Simulation summary

According to DFT-r2SCAN, S on C's site next to interstitial H in 4H-SiC (space group P63mc) (on the quasi-cubic site of C, net spin 0 μB at charge +3 and 1 μB at charge +2) (remark: it has rearranged away from the named sites; one charge is never the lowest (negative U); the pair isn't bound at some charges) has a generalised configuration coordinate offset ΔQ between the +3 and +2 charge states of 1.78 amu^½ Å and a peak atomic displacement for the +3/+2 charge-state pair of 1.08 angstrom. At the DFT-HSE06 level, an yttrium dopant on a germanium site (YGe) in tetragonal GeO2 (M_tot = 2 μ_B at q = +1, M_tot = 1 μ_B at q = 0) shows a generalised configuration coordinate offset ΔQ between the +1 and 0 charge states of 2.48 amu^½ Å and a peak atomic displacement for the +1/0 charge-state pair of 0.15 angstrom. At the HISS level, Re on W's site in 2H-WSe2 (space group P63/mmc) (net spin 1 μB at charge 0 and 0 μB at charge -1) shows a generalised configuration coordinate offset ΔQ between the 0 and -1 charge states of 2.96 amu^½ Å and a peak atomic displacement for the 0/-1 charge-state pair of 0.14 angstrom. According to DFT-HSE06, a nitrogen–aluminum divacancy (VN–VAl) in AlN (M_tot = 0 μ_B at q = +2, M_tot = 1 μ_B at q = +1) (remark: the spin is unsure; may be a broken-symmetry spin state) has a generalised configuration coordinate offset ΔQ between the +2 and +1 charge states of 1.24 amu^½ Å and a peak atomic displacement for the +2/+1 charge-state pair of 0.11 angstrom. According to DFT-HSE06, interstitial H near the orthorhombic Hf0.5Zr0.5O2(100)/amorphous Al2O3 interface (within amorphous Al2O3, 2.1 Å off interface 2, attached to 1 O in charge state q = +1, to 1 Al in charge state q = -1) (remark: one site in one model; one charge is only metastable; this method missed its lab check; includes rebonding) has a mass-weighted structural difference between the equilibrium geometries in charge states +1 and 0 of 8.2 amu^½ Å. According to DFT-HSE06, the zinc-selenium pair (ZnSi–SeSi) in Si (M_tot = 1 μ_B at q = +1, M_tot = 0 μ_B at q = 0) has a generalised configuration coordinate offset ΔQ between the +1 and 0 charge states of 1.26 amu^½ Å and a peak atomic displacement for the +1/0 charge-state pair of 0.07 angstrom. According to DD-r2SCAN, the vacancy-strontium pair (VO–SrHf) in baddeleyite-type HfO2 (O site with Hf coordination number 3 and average bond distance 2.08 Å, supercell moment 1 μB for charge -1, 0 μB for charge -2) has a generalised configuration coordinate offset ΔQ between the -1 and -2 charge states of 2.99 amu^½ Å and a peak atomic displacement for the -1/-2 charge-state pair of 0.17 angstrom. According to DFT-HSE06, interstitial H near the orthorhombic HfO2(100)/amorphous Al2O3 interface (within amorphous Al2O3, 0.2 Å off interface 1, attached to 1 O in charge state q = +1, to 2 Al in charge state q = -1) (remark: one site in one model; its depth differs with its charge; this method missed its lab check; includes rebonding) has a mass-weighted structural difference between the equilibrium geometries in charge states +1 and -1 of 8.1 amu^½ Å. According to DFT-r2SCAN, the copper-carbon pair (Cu_i–C_O) in alpha-quartz SiO2 (space group P3221, trigonal) (M_tot = 1 μ_B at q = +2, M_tot = 2 μ_B at q = +1) (remark: may be a broken-symmetry spin state; the spin is unsure) has a generalised configuration coordinate offset ΔQ between the +2 and +1 charge states of 6.87 amu^½ Å and a peak atomic displacement for the +2/+1 charge-state pair of 0.73 angstrom. At the HISS level, the carbon self-interstitial (C_i) in C (space group Fd-3m, cubic) (M_tot = 0 μ_B at q = 0, M_tot = 1 μ_B at q = -1) (remark: the spin is unsure; may be a broken-symmetry spin state) shows a generalised configuration coordinate offset ΔQ between the 0 and -1 charge states of 0.24 amu^½ Å and a peak atomic displacement for the 0/-1 charge-state pair of 0.02 angstrom. At the HISS level, As on Ge's site next to Bi on Ge's site in diamond-cubic Ge (space group Fd-3m) (net spin 1 μB at charge +1 and 0 μB at charge 0) (remark: one charge is never the lowest (negative U); it has rearranged away from the named sites) shows a generalised configuration coordinate offset ΔQ between the +1 and 0 charge states of 9.26 amu^½ Å and a peak atomic displacement for the +1/0 charge-state pair of 0.86 angstrom. At the DFT-r2SCAN level, a tin dopant on a lanthanum site (SnLa) in hexagonal La2O3 (total magnetic moment 0 μB for q = +1 and 1 μB for q = 0, metastable configuration at q = +1) (remark: one charge is never the lowest (negative U)) shows a generalised configuration coordinate offset ΔQ between the +1 and 0 charge states of 3.34 amu^½ Å and a peak atomic displacement for the +1/0 charge-state pair of 0.18 angstrom. At the HISS level, Sc on Al's site in α-Al2O3 (space group R-3c) (net spin 0 μB at charge 0 and 1 μB at charge -1) shows a generalised configuration coordinate offset ΔQ between the 0 and -1 charge states of 1.10 amu^½ Å and a peak atomic displacement for the 0/-1 charge-state pair of 0.11 angstrom. According to DFT-r2SCAN, the vacancy-magnesium pair (VO–MgHf) in ordered Hf0.5Zr0.5O2 (space group Pc, monoclinic) (at an O site coordinated by 2 Hf and 2 Zr (mean distance 2.19 Å), magnetic moment 1 μB in charge state -1 and 0 μB in charge state -2, metastable configuration in charge state -1) has a generalised configuration coordinate offset ΔQ between the -1 and -2 charge states of 2.31 amu^½ Å and a peak atomic displacement for the -1/-2 charge-state pair of 0.11 angstrom. According to DFT-r2SCAN, a bismuth dopant on a boron site (BiB) in c-BAs (M_tot = 0 μ_B at q = +2, M_tot = 1 μ_B at q = +1) has a generalised configuration coordinate offset ΔQ between the +2 and +1 charge states of 0.76 amu^½ Å and a peak atomic displacement for the +2/+1 charge-state pair of 0.04 angstrom. According to DFT-HSE06, Al-site La near the a-Al2O3/a-InGa3Zn2O8 interface (a-InGa3Zn2O8 side, 0.4 Å from interface 1, site with 5 O nearest neighbors) (remark: one site in one model; a metastable level; the glass itself may hold the carrier; includes a wider rearrangement of the stack; involves a charge at which the stack's own anions bond to each other; not converged with the cell's size; includes rebonding) has a mass-weighted structural difference between the equilibrium geometries in charge states +2 and +1 of 20.6 amu^½ Å. According to HISS, Re on Sn's site in rutile SnO2 (space group P42/mnm) (net spin 1 μB at charge +2 and 2 μB at charge +1) has a generalised configuration coordinate offset ΔQ between the +2 and +1 charge states of 1.50 amu^½ Å and a peak atomic displacement for the +2/+1 charge-state pair of 0.09 angstrom. According to DD-r2SCAN, Mn on Y's site in cubic Y2O3 (on the Y site with 6 O neighbours at a mean 2.28 Å, net spin 3 μB at charge +1 and 4 μB at charge 0) has a generalised configuration coordinate offset ΔQ between the +1 and 0 charge states of 2.99 amu^½ Å and a peak atomic displacement for the +1/0 charge-state pair of 0.40 angstrom. At the HISS level, a zinc dopant on a titanium site (ZnTi) in anatase (TiO2) (M_tot = 1 μ_B at q = +1, M_tot = 0 μ_B at q = 0) (remark: the same atoms are lower as another defect) shows a generalised configuration coordinate offset ΔQ between the +1 and 0 charge states of 2.70 amu^½ Å and a peak atomic displacement for the +1/0 charge-state pair of 0.23 angstrom. According to DD-r2SCAN, the fluorine-lithium pair (F_i–Li_Zn) in InGaZnO4 (space group P2/m, monoclinic) (cation-ordered structure, total magnetic moment 1 μB for q = -1 and 0 μB for q = -2) (remark: the pair isn't bound at some charges) has a generalised configuration coordinate offset ΔQ between the -1 and -2 charge states of 3.58 amu^½ Å and a peak atomic displacement for the -1/-2 charge-state pair of 0.40 angstrom. At the DFT-r2SCAN level, the vacancy-boron pair (VAs–BGa) in GaAs (M_tot = 0 μ_B at q = +3, M_tot = 1 μ_B at q = +2) (remark: one charge is never the lowest (negative U)) shows a generalised configuration coordinate offset ΔQ between the +3 and +2 charge states of 5.03 amu^½ Å and a peak atomic displacement for the +3/+2 charge-state pair of 0.38 angstrom. At the DFT-HSE06 level, the H interstitial at Si3N4/polar GaN interfaces (2.5 Å inside GaN from interface 2, where its N face (000-1) meets Si3N4, charge +1 geometry bonded to 1 N, charge -1 geometry bonded to 2 Ga) (remark: one site in one model; this method missed its lab check; includes rebonding) shows a mass-weighted structural difference between the equilibrium geometries in charge states +1 and -1 of 5.0 amu^½ Å. At the DFT-HSE06 level, a nitrogen dopant on an oxygen site (NO) in rhombohedral LaAlO3 (total magnetic moment 0 μB for q = +3 and 1 μB for q = +2, metastable configuration at q = +2) (remark: it has rearranged away from the named sites; one charge is never the lowest (negative U)) shows a generalised configuration coordinate offset ΔQ between the +3 and +2 charge states of 3.32 amu^½ Å and a peak atomic displacement for the +3/+2 charge-state pair of 0.31 angstrom. According to DFT-HSE06, O-site N near the a-HfO2/a-InGaZn4O7 interface (a-InGaZn4O7 side, 1.9 Å from interface 2, local coordination 1 Ga + 1 In + 2 Zn) (remark: one site in one model; a metastable level; includes a wider rearrangement of the stack; not converged with the cell's size; this method missed its lab check; includes rebonding) has a mass-weighted structural difference between the equilibrium geometries in charge states +2 and +1 of 9.3 amu^½ Å.